InGaZnO4 (amorphous, low density, 4.75 g/cm³), H atom (neighbours Zn at 1.80 Å (which has 3 O), In at 1.95 Å (5 O), Zn at 2.07 Å (3 O); nearest O at 2.66 and 2.77 Å; H at 2.17 Å) at an O vacancy holding two H (charge +1; as two H on metals; the missing O was bonded to 1 In and 3 Zn; nearest metals Zn at 1.8 Å, In at 2.0 Å, Zn at 2.1 Å, Zn at 3.0 Å and Zn at 3.1 Å); LAK on r²SCAN geometries (remark: a learned potential made the glass; the structure isn't a minimum in HSE06; this form is never the stable one in HSE06); isotropic ¹H HFCC 177 MHz; smallest-magnitude principal value of the ¹H hyperfine tensor 173 MHz; ¹H A-tensor principal value (middle by absolute value) 175 MHz; ¹H A-tensor principal value (largest by absolute value) 182 MHz
wurtzite AlN in P6_3mc, No. 186, As on the Al site, charge +1, spin 1/2, about Cs symmetry; r²SCAN on HSE06 geometries (remark: this charge is never the stable one); spin population summed over all Al atoms 0.07 electrons; spin population summed over all As atoms 0.21 electrons; spin population summed over all N atoms 0.72 electrons
free-standing (0001) film of 5 cation layers cut from layered hexagonal (P63/mmc) GaN, indexed on a 3.3 × 3.3 × 4.7 Å cell, bare; LDA on r²SCAN+rVV10 geometries (remark: not checked against measurements); E_surf (mean of both faces) 0.5 J/m²; total energy with respect to the bulk wurtzite structure (space group P63mc) 612.4 meV per cation; energy of the crystal that it was cut from relative to the bulk wurtzite (P63mc) phase 486.9 meV per cation; absolute vacuum-level difference between the two surfaces 0.02 eV
a-In–Ga–Zn–O with cation ratio In:Ga:Zn = 3:1:1, In atom (neighbours O at 2.07, 2.07, 2.16, 2.19 and 2.37 Å; nearest metal In at 3.32 Å; 2.62 Å from the defect) at an O vacancy (charge +1; the missing O was bonded to 4 In; nearest metals In at 2.1 Å, In at 2.2 Å, In at 2.6 Å, In at 2.6 Å and In at 3.7 Å); HSE06 on r²SCAN geometries (remark: a learned potential made the glass; the structure isn't a minimum in HSE06; it may ionize in a larger cell; this form is never the stable one in HSE06); integrated s spin density within the atom's PAW sphere 0.005 electrons; atomic p spin population (PAW sphere) 0.001 electrons; l = 2 spin population in the atom's PAW augmentation sphere 0.001 electrons